Calculated properties

With r2SCAN+D3(BJ), we obtain for Ga2TeS4 (C2/m) a mean Te NN distance of 2.694 Å and a mean S NN distance of 2.275 Å.

Calculations on tetragonal magnesium cadmium zinc oxide (MgCdZn2O4) (I-42m) with PBEsol (remark: doubtful) yield a mean electronic dielectric constant ε_∞ of 5.009 and a directionally averaged long-wavelength refractive index of 2.238.

Calculations on tetragonal magnesium cadmium sulfide (MgCdS2) (I4_1/amd) with LDA yield a volume per atom of 18.3 Å³/atom.

Calculations on CdZn3Se2Te2 (R3m) (+2.25% uniaxial strain along [11-20], other dimensions held) with DSH yield a calculated energy band gap of 1.15 eV.

Calculations on hexagonal intermetallic TiNiAl (P6_3/mmc) with LDA yield a density of states N(E) averaged over approximately E_F ± 0.2 eV of 0.787 states/eV per atom.

With r²SCAN, we obtain for rhombohedral Pb4ZnS2Te3 (R3m) a direction-averaged hole mass m_h (harmonic mean) of 1.109 m₀.

Calculations on orthorhombic Nb3TiC2N2 (Pmm2) with PBEsol yield a ΔE_f of -1.05 eV/atom.

Calculations on AuGaTe2 (P1) with PET-MAD-S 1.6 (machine-learned potential) yield a ΔE_f of -0.21 eV/atom.

Calculations on Sc2HfPd (P4/mmm) with HSE06 (remark: doubtful: it includes the strain energy of another functional's geometry) yield a ΔE_f of -0.46 eV/atom.

Calculations on cubic intermetallic LiNbOsSn (F-43m) with RPA@r2SCAN yield a ΔE_f of -0.37 eV/atom.

Calculations on trigonal cesium tin thallium chloride (CsSnTlCl6) (P312) with mTASK (remark: doubtful) yield a m_e* of 4.88 m₀.

With PBEsol+SOC, we obtain for rhombohedral lanthanum iridium telluride (La2IrTe) (R-3m) a calculated energy band gap of 0.00 eV.